Crystal & Space group & Theory & Result \\
\hline
Ba₄Mn₃PuO₁₂ & C2/m & r2SCAN+U & electrons per atom (filled shells, Ba 5p) 5.9; band centre from the valence band top (filled shells, Ba 5p) -11.56 eV; electrons per atom (filled shells, Mn 3d) 4.8; band centre from the valence band top (filled shells, Mn 3d) -4.35 eV; electrons per atom (filled shells, Pu 6d) 1.7; band centre from the valence band top (filled shells, Pu 6d) -3.72 eV \\
Fe₄OF₇ & Cm & r2SCAN+U & electron density of states mass 25 m_e; effective density of conduction states at 300 K 3.2e+21 per cm³; distance to the next conduction band of its spin 0.00 eV; distance to the conduction bottom of the other spin 1.90 eV; hole density of states mass 28 m_e; effective density of valence states at 300 K 3.6e+21 per cm³ \\
MnTi5Se10 & P-1 & r2SCAN & states at the Fermi level 0.36 per eV per atom \\
LaFe₂Al₈ & Pbam & r2SCAN & field gradient Vzz (La) -8.67 ×10²¹ V/m²; field gradient's asymmetry (La) 0.43; quadrupole coupling size (La) 43.2 MHz; highest NQR line (La) 9.08 MHz \\